crystal  space group  functional  valence spin splitting [meV]  valence spin splitting coefficient α [eV Å]  conduction spin splitting [meV]
Fr2Sr2BiSb  P4mm  r2SCAN with spin–orbit coupling  63  0.40  0.00